First-principles data

1. Mg4P6Sb12S (No. 217): r2SCAN meta-GGA mass per unit volume 3.947 g/cm^3, ⟨d_NN⟩ 2.521 Å, a 11.43 Å, mean distance d_avg of the 2 nearest atoms from the Sb site 2.536 Å
2. YSbOS2 (No. 129): rVV10 atomic volume 21.1 Å³ per atom
3. AuKS (No. 63): PET-OMat-S (machine-learned potential) (remark: doubtful: it relaxed to a cell whose proportions differ from the given one's by over 8%) formation enthalpy -0.79 eV per atom
4. Al2GaBP4 (No. 38): DFT (PBEsol) formation enthalpy -0.31 eV per atom
5. Y4SeS5 (No. 2): r2SCAN meta-GGA mass per unit volume 3.723 g/cm^3, ⟨d_NN⟩ 2.716 Å, a 6.814 Å, lattice parameter b 6.841 Å, unit-cell parameter c 6.859 Å, Se–neighbour distance averaged over the 4 closest atoms 2.861 Å
6. Hg4MgS4Se (R3m): MACE-MPA-0 (machine-learned potential) formation enthalpy -0.37 eV per atom
7. Co2TaMg (No. 123): DFT (PBEsol) longitudinal wave velocity of the polycrystalline aggregate 4.804 km s⁻¹, v_t (polycrystal) 2.648 km s⁻¹, Debye temperature derived from elastic moduli 365.9 K
8. AgMgCsTe2 (No. 67): optPBE-vdW B_0 16 GPa